Calculated properties

crystal; space group; case; theory; remark; surface energy [J/m²]
Ga2LaN3; Cmc21, #36; (310) facet; DFT (r2SCAN); -; 1.35
lithium bromide; P63/mmc, #194; (11-24) facet; DFT (r2SCAN); -; 0.23
Ti3CuS6; R-3, #148; (2-1-13) facet; DFT (r2SCAN); -; 0.44
GaIn3N4; Pmn21, #31; (230) facet; r2SCAN+rVV10; -; 1.79
Mo2SrO7; C2/c, #15; (010) facet; DFT (r2SCAN); -; 0.22
MgFe2PdO6; R3; (11-20) surface; r2SCAN+U; may be polar; 1.62
NiCu3Be4; I4/mmm; (100) surface, no spin; DFT (r2SCAN); -; 2.04
Sc2Mn5S8; I4/mmm, #139; (110) facet; DFT (r2SCAN); -; 0.49
Ir2As; Fm-3m, #225; (210) facet; DFT (r2SCAN); -; 1.62
CuScSi2As4; I-4, #82; (103) facet; DFT (r2SCAN); may be polar; 0.75
BiTe4; R-3m, #166; (01-18) facet; r2SCAN+rVV10; -; 0.29
CsRu2P2; I4/mmm; (001) surface; DFT (r2SCAN); -; 0.35
VTaBaO6; Pmc21, #26; (012) facet; r2SCAN+rVV10; may be polar; 0.95
monoclinic lanthanum monosilicate; -; (10-1) facet; DFT (r2SCAN); -; 0.77
CdCaSeS; R3m, #160; (11-20) facet; r2SCAN+rVV10; -; 0.89
TcZr8; R32, #155; (10-10) facet; DFT (r2SCAN); -; 1.37
AlAgSi2As4; I-4, #82; (103) facet; DFT (r2SCAN); may be polar; 0.70
Cu3Ni; Pm-3m, #221; (111) facet, ISPIN = 1; DFT (r2SCAN); -; 1.73
Pd3Ca6SrO12; P2/c, #13; (11-1) facet; DFT (r2SCAN); -; 0.92
In2HgTe4; R3, #146; (4-3-11) facet; r2SCAN+rVV10; perhaps lowered by a distortion; 0.42
γ-manganous sulfide; P63mc, #186; (21-30) facet; r2SCAN+rVV10; -; 0.75
V2Mo6MnFe; R3m; (11-26) surface; DFT (r2SCAN); -; 2.97
Ga2TlI3; P21/m, #11; (102) facet; r2SCAN+rVV10; -; 0.28
ZnTe2; Pa-3; (201) surface; r2SCAN+rVV10; -; 0.38